Calculated properties

- SrAu4ZnIn, (100) film, about 7 Å thick, with Ag for the outermost Au: GAM near-Fermi-level density of states (DOS, window half-width ≈ 0.2 eV) 0.387 states/eV per atom
- Lu2SiO5 [P21/c]: mBEEF (remark: doubtful: it includes the strain energy of another functional's geometry) formation energy -3.60 eV per atom
- orthorhombic In4PdLa [Cmcm]: PET-OMat-S (machine-learned potential) min. optical phonon freq. at Γ (imag. as negative) 43.26 1/cm
- tetragonal GaCuCa4 [I422], neutral Cu monovacancy, 24-atom supercell, elemental reference states: PBEsol formation energy 0.24 eV